| compound | system | functional | remark | adsorption energy (against half a free [AlMe2Cl]2 molecule) [eV] |
|---|---|---|---|---|
| Me2AlCl adsorbed on the Si(100)-(2×1) surface with each dimer atom capped by one H | not dissociated, surface concentration 0.85E14 cm-2 | rev-vdW-DF2//r2SCAN+rVV10 | not checked against measurements | 0.09 |